Computed values

Compound	Space group	Method	ΔHf [eV atom⁻¹]
Mg2Pt3In	P4/mmm, tetragonal	r2SCAN+rVV10	-0.75
AgPS	Pbcn, orthorhombic	r2SCAN	-0.17
Ti4NH	I4_1md, tetragonal	r2SCAN	-0.86
Nb3Te4	P6_3/m, hexagonal	r2SCAN+rVV10	-0.56
Ce2Sn5	Cmmm, orthorhombic	r2SCAN+rVV10	-0.64
ThFe2SiC	Cmcm, orthorhombic	r2SCAN+rVV10	-0.44
Fe6GeSi	P4/mmm, tetragonal	r2SCAN	-0.11
CuTaO3	Cmcm, orthorhombic	HSE06	-2.09